First-principles data

HSE gives GaIn2P3Y6 (space group C2/m) (ε_biax = +0.5% in the (010) plane) a density of states within about 0.4 eV of the Fermi level of 0.377 states/eV per atom, an energy relative to the unstrained cell of 0.556 meV/atom and a mean in-plane stress, positive in tension of 0.650 GPa.
GGA-PBEsol predicts that Se2SnTe2Zr (space group C2/m) has a density of states within about 0.2 eV of the Fermi level of 0.415 states/eV per atom, a shear modulus (Hill average) of 16.96 GPa, a Young's modulus (Hill average) of 44.16 GPa, a Poisson's ratio (Hill average) of 0.302, a longitudinal speed of sound in a polycrystal of 3.117 km/s and a transverse speed of sound in a polycrystal of 1.661 km/s.
r²SCAN predicts that CuV (space group Pmma) has a formation energy of 0.11 eV/atom.
PET-OMat-S (machine-learned potential) predicts that zinc zirconate (ZnZrO3) (space group R-3) has a shear modulus (Hill average) of 30.39 GPa, a Young's modulus (Hill average) of 85.32 GPa, an elastic constant C11 of 269.9 GPa, an elastic constant C12 of 154.5 GPa, an elastic constant C13 of 82.02 GPa and an elastic constant C33 of 196.6 GPa.